First-principles data

PET-OMat-S (machine-learned potential) gives a neutral aluminum-on-palladium antisite in Al3 Pd2 (space group C2/m, #12) (under -1.5% of biaxial strain in the (11-20) plane, 30-atom cell, Al-rich) a formation energy of 0.23 eV.
DFT (PBEsol) gives the neutral oxygen vacancy (4-fold site) in Ir2Pb2O7 pyrochlore (44-atom cell, from the pure elements) a formation energy of 0.67 eV.
MACE-MPA-0 (machine-learned potential) predicts that a neutral sulfur-on-selenium antisite in Mo1 S2 Se2 Ta1 (space group P-6m2, #187) (24-atom cell, from the pure elements) (remark: doubtful: it includes the strain energy of another functional's geometry) has a formation energy of -0.31 eV.
DFT (r2SCAN) predicts that the neutral copper vacancy (6-fold site) in Cu5 Lu1 (space group F-43m, #216) (24-atom cell, Cu-rich) has a formation energy of 1.07 eV.
PET-MAD-S 1.6 (machine-learned potential) gives the neutral carbon vacancy (next to 4 Si) in C5 Hf1 Si4 (space group I-4, #82) (40-atom cell, from the pure elements) a formation energy of 3.64 eV.
DFT (PBE) predicts that a neutral H vacancy (site 1 of 2) in α-LiH2N (space group I-4) (32-atom cell, from the pure elements) (remark: doubtful: it includes the strain energy of another functional's geometry) has a formation energy of 2.28 eV.
DFT (LDA) gives a neutral hydrogen interstitial in hexagonal tantalum diboride (24-atom cell, Ta-rich) a formation energy of 2.30 eV.
PET-OMAD-S (machine-learned potential) predicts that a neutral selenium-on-silver antisite in Ag1 Se1 (space group F-43m, #216) (32-atom cell, Se-rich) has a formation energy of 0.13 eV.
DFT (PBE) gives a neutral In vacancy in corundum-type In2O3 (space group R-3c) (30-atom cell, O-rich) a formation energy of 4.50 eV.
DFT (PBEsol) gives the neutral carbon vacancy in C1 Ge5 (space group P3m1, #156) (24-atom cell, Ge-rich) a formation energy of 0.52 eV.
PET-MAD-S 1.6 (machine-learned potential) predicts that a neutral antimony-on-phosphorus antisite in As2 In4 P1 Sb1 (space group Amm2, #38) (32-atom cell, from the pure elements) has a formation energy of 0.21 eV.
DFT (PBEsol) gives a neutral tin-on-silicon antisite (site 2 of 2) in ordered Sn0.25Si0.25Ge0.5 (space group R3m, #160) (32-atom cell, from the pure elements) a formation energy of -0.06 eV.
DFT (r2SCAN) predicts that a neutral nitrogen interstitial in Cr3Si-type trimolybdenum silicide (32-atom cell, Si-rich) (remark: doubtful: it includes the strain energy of another functional's geometry) has a formation energy of 2.76 eV.
DFT (PBE) gives a neutral Pt-on-Pd antisite in L10 PtPd (space group P4/mmm) (under -0.75% of biaxial strain in the (001) plane, 32-atom cell, Pt-rich) a formation energy of -0.05 eV.
DFT (PBE) predicts that the neutral aluminum vacancy in wurtzite aluminum arsenide (36-atom cell, As-rich) (remark: doubtful: it includes the strain energy of another functional's geometry) has a formation energy of 2.78 eV.
DFT (PBE) gives a neutral Te-on-Se antisite (site 1 of 3) in a sheet of Pt2Se3Te (24-atom cell, from the pure elements) a formation energy of 0.03 eV.
DFT (PBE) gives a neutral germanium-on-carbon antisite (next to 1 Ge and 3 Si) in ordered Ge0.5Si0.5C (space group R3m, #160) (28-atom cell, from the pure elements) a formation energy of 3.09 eV.
DFT (PBE) predicts that a neutral lanthanum-on-gadolinium antisite in Gd1 H6 La1 (space group R-3m, #166) (32-atom cell, from the pure elements) has a formation energy of -0.08 eV.
DFT (PBE) predicts that the neutral silicon vacancy in Ca1 Pd2 Si2 (space group I4/mmm, #139) (25-atom cell, from the pure elements) (remark: doubtful: it includes the strain energy of another functional's geometry) has a formation energy of 1.69 eV.
DFT (r2SCAN) predicts that a neutral carbon interstitial in Al1 Cr1 Mo1 (space group I4mm, #107) (27-atom cell, from the pure elements) (remark: doubtful: it includes the strain energy of another functional's geometry) has a formation energy of 0.03 eV.
PET-OMAD-S (machine-learned potential) predicts that a neutral aluminum-on-antimony antisite in Al1 In1 N1 Sb1 (space group P3m1, #156) (36-atom cell, from the pure elements) has a formation energy of 1.10 eV.
DFT (LDA) predicts that a neutral Sc vacancy (site 2 of 2) in YSc4N5 (space group C2/m) (30-atom cell, from the pure elements) (remark: doubtful: it includes the strain energy of another functional's geometry) has a formation energy of 9.89 eV.
DFT (PBEsol) predicts that a neutral O interstitial in MgMn3F8 (space group Immm) (24-atom cell, from the pure elements) (remark: doubtful: it includes the strain energy of another functional's geometry) has a formation energy of 0.03 eV.
optB86b-vdW gives a neutral nitrogen-on-phosphorus antisite in Al4 N3 P1 (space group P-43m, #215) (64-atom cell, from the pure elements) (remark: doubtful: it includes the strain energy of another functional's geometry) a formation energy of -3.64 eV.